Calculated properties

With PBEsol ΔSCF on r²SCAN+rVV10 geometries, we obtain for a surface Ta atom (bonded to 5 N, and to N of the adsorbate; 0.4 Å below the adsorbate-free surface's top heavy atom; one of 2 alike) beside intact adsorbed W(NtBu)2(NMe2)2 on clean, distorted cubic TaN(100) surface (adsorbed at a surface density of 0.65 × 10¹⁴ per cm²) (remark: its lab check passed, but had no case like this; the thin slab distorts; the surface is metastable, as it has a lower form; the slab is probably too thin, so it may be 0.4 eV off; its calibration, in a metal, may not carry over; at best metastable, as a reacted form is lower; a bond of the surface opens) a core-level Ta 4f7/2 binding energy (from the Fermi level, calibrated to one measured line) of 23.69 eV.